compound & space group & functional & remark & energy of mixing from Pb4Se3Te and Pb4S3Te in the Cmmm structure [meV/atom] \\
\hline
orthorhombic Pb$_4$Se$_2$STe & Cmmm, orthorhombic & LAK & doubtful: the cell and its end members may not have kept one structure & -6.564 \\